First-principles data

According to DFT-LDA, a dilute Ti impurity in hexagonal Ir<sub>2</sub>B (space group P6<sub>3</sub>/mmc) has a heat of solution of Ti on Ir's site of -2.27 eV, a heat of solution of Ti on Ir's site at saturation of 0.85 eV and a change of volume by one atom of Ti on Ir's site of 0.4 Å³.